Cs2Sn2Cl3Br3 (Pmm2); MS2; conduction-band effective mass: 0.25 m_0
HfZrN2 (P4/mmm); MS2; formation enthalpy: -1.86 eV/atom
TiTaCN (R3m); revTPSS; atomic volume: 10.4 Å3/atom
zinc-blende GaAs (F-43m); HSEsol; theoretical bandgap: 0.93 eV [expt.: band gap 1.4 eV (zincblende)]